Calculations on a Pt (100) (Fm-3m)/CuBS<sub>2</sub> (110) (I-42d) junction with r2SCAN+rVV10 (remark: this method failed a lab check: work of separation) yield an interfacial work of separation of 2.07 J m⁻².
With r2SCAN+rVV10, we obtain for an AlNbO<sub>4</sub> (20-1) (C2/m)/Si (100) (Fd-3m) junction, coincidence cell 2 a shortest interatomic distance across the interface of 1.73 Å.